r²SCAN run on Mo3Si in Pm-3n, F trapped at a vacancy of Si, F next to 5 Mo finished: closest F-Mo contact = 2.17 angstrom, d(F–V_Si) with the vacancy at the nearest ideal Si site = 0.83 angstrom
r²SCAN run on solute F at the Σ11 (113) [11̄0] symmetric tilt boundary of a bcc Mo bicrystal, interstitial solute, 3.04×10¹⁴ atoms/cm² (remark: the solute changed the boundary's structure) finished: min. F-Mo interatomic distance, d_min = 2.15 angstrom, F solute Bader net charge = -0.81 e, grain boundary expansion relative to the clean boundary, measured along the boundary normal = 0.23 angstrom